Computed values

ordered HfSe1.5Te0.5 (P3m1); optB88-vdW; electronic DOS in a window of about ±0.2 eV centered on the Fermi energy: 0.190 states/eV per atom
titanium dioxide (C2/m); LDA; calculated VBM–CBM gap: 2.4 eV; vs experiment: TiO2 (TiO2(B)): band gap = 3.0 eV (n-type)
NbW2Mo (F-43m); rSCAN; Fermi-surface average of vF: 7.689 10⁵ m/s
HfSn2S6 (R-3); vdW-DF; electron effective mass m*: 0.49 m₀
Ge3Si (R3m), +1% biaxial strain in the (0001) plane; HSE06; average volume per atom: 22 Å^3/atom
alpha-cadmium diphosphide, [010] axis strained uniaxially by -1%; PBEsol+D3; E(ε) − E(0): 0.428 meV atom⁻¹; tension-positive uniaxial stress: -0.617 GPa
YSc2InN4 (R3m); MACE-MPA-0+D3(BJ) (machine-learned potential); K0: 184 GPa
ordered EuSe0.5Te0.5 (Pmmn); GGA-PBEsol; K0: 44 GPa
ScPdSn (F-43m); LDA; average volume per atom: 20 Å^3/atom
Gd3GaO6 (R3); PBEsol+U; largest local magnetic moment (spin contribution): 6.853 μB
open-framework silicon (Si24), +3.38% [010]/[001] shear strain; GFN1-xTB (tight binding); E(ε) − E(0): 1.871 meV atom⁻¹; shear component of the stress tensor: 0.749 GPa
YHfCu4 (P4/mmm); PET-OMAD-S (machine-learned potential); C44: 52.38 GPa; VRH Poisson's ratio: 0.334